Formula  Space group  Method  Result
ordered Hg₀.₅Cd₀.₅S  P3m1  PBEsol  volume 25.2 Å³/atom
ordered CuS₀.₅Te₀.₅  P4̄m2  r²SCAN-L  volume 21.0 Å³/atom
In₂Pd  Fm3̄m  SevenNet-l3i5 (machine-learned potential)  bulk modulus 75 GPa
Zn₈Mg  I4/mmm  HSE06  volume 15.8 Å³/atom